Calculated properties

Compound, Case, Method, Remark, Result
the reaction SiH2I2* → SiH2I* + I* on Si-terminated CoSi2(111) precovered with 0.7 iPr-dad per nm², "1.49 nm² cell, iPr-dad: 1,4-diisopropyl-1,4-diazabutadiene", rev-vdW-DF2, this method missed its lab check on clean surfaces' barriers; DFT didn't follow the whole path, Ea from the adsorbed reactant 0.60 eV; reverse reaction barrier with respect to separately adsorbed products 2.08 eV; transition-state energy relative to the gas-phase reactant -0.06 eV
decomposition of surface-bound CH₃CH₂OH to surface-bound CH₂CH₂OH and H on Mo(110) with 2.9 coadsorbed (CH₃)₃CN per nm², surface cell area 1.75 nm², RPBE//rev-vdW-DF2, "the reactant is unbound in this method, so this means little", Ea from the adsorbed reactant 1.39 eV
reaction Me-amd* → CH3NC(CH3)NCH2* + H* on Ru(10-15) precovered with 17.7 Si per nm², "1.35 nm² cell, Me-amd: N,N'-dimethylacetamidinate", RPBE//rev-vdW-DF2, "the surface itself rearranges; the layer rearranges into a lower form than its reference; the layer is metastable; a lower path, on which other bonds change too, may exist", Ea from the adsorbed reactant 1.78 eV
the reaction Ir(acac)(CO)* → Ir(acac)* + CO* on Ir(100), acac: acetylacetonate, r2SCAN+rVV10//rev-vdW-DF2, the same calculation in rev-vdW-DF2 missed its lab check, Ea from the adsorbed reactant 0.32 eV
CH₃O(ads) → HCHO(ads) + H(ads) on Si-terminated Mo₅Si₃(110), -, r2SCAN+rVV10//rev-vdW-DF2, the same calculation in rev-vdW-DF2 missed its lab check, Ea from the adsorbed reactant 1.54 eV
the reaction Rh(EtCp)(CO)2* → Rh(EtCp)(CO)* + CO* on Rh(111) precovered with 1.3 (EtCp) per nm², 1.57 nm² cell, optB88-vdW//rev-vdW-DF2, the same calculation in rev-vdW-DF2 missed its lab check on clean surfaces' barriers, Ea from the adsorbed reactant 0.07 eV; transition-state energy relative to the gas-phase reactant -3.50 eV
Ru(CO)₂* → Ru(CO)* + CO* on Al/Ru-terminated RuAl(110), -, RPBE//rev-vdW-DF2, -, Ea from the adsorbed reactant 0.19 eV
"adsorbed CH₃O → adsorbed CH₃ + adsorbed O on η2-CuAl(001) with Al/Cu termination, lattice axes labelled so that b < c < a", -, rev-vdW-DF2, this method missed its lab check, Ea from the adsorbed reactant 1.61 eV
Hf(NH₃)Br₄*-to-Hf(HBr)(NH₂)Br₃* step over the Hf/N-terminated HfN(100) facet, -, RPBE//rev-vdW-DF2, -, Ea from the adsorbed reactant 1.60 eV
on-surface decomposition of Al(N(CH₃)₂)3Br* to Al(N(CH₃)₂)2Br* and N(CH₃)₂* on the Al-terminated D023 ZrAl₃(110) slab, -, RPBE//rev-vdW-DF2, -, Ea from the adsorbed reactant 0.34 eV
scission of surface-bound SiF₃CH₃ into surface-bound CH₃ and SiF₃ on Pt(111), -, RPBE//rev-vdW-DF2, "the reactant is unbound in this method, so this means little", Ea from the adsorbed reactant 1.72 eV
surface reaction CH₃OH* → CH₃* + OH* on θ-phase CuAl₂(101) (Al/Cu termination), -, RPBE//rev-vdW-DF2, -, Ea from the adsorbed reactant 1.24 eV; transition-state energy relative to the gas-phase reactant 1.00 eV
the reaction CHCHCHCCH* → CHCHCH* + CHC* on Al-terminated NiAl(100), -, r2SCAN+rVV10//rev-vdW-DF2, the same calculation in rev-vdW-DF2 missed its lab check, Ea from the adsorbed reactant 1.39 eV
the reaction Al(CH3)3* → Al(CH3)2* + CH3* on Al-terminated Ni2Al3(10-11), -, RPBE//rev-vdW-DF2, the saddle has no imaginary mode on a rigid slab; the top lies below the separated reactants or products, Ea from the adsorbed reactant -0.01 eV; transition-state energy relative to the gas-phase reactant -0.39 eV
formation of SiH₂N(CH₃)₂* and H* from SiH₃N(CH₃)₂* on the Ni/Si-terminated NiSi(111) slab with N(CH₃)₂ preadsorbed at a surface density of 3.5 nm⁻², surface cell area 1.16 nm², r2SCAN+rVV10//rev-vdW-DF2, "the same calculation in rev-vdW-DF2 missed its lab check on clean surfaces' barriers; an adsorbed state may be short-lived; the barrier may be far too high, as the path may not begin at the reactant's lowest pose; getting through the layer probably has a higher barrier", Ea from the adsorbed reactant 0.22 eV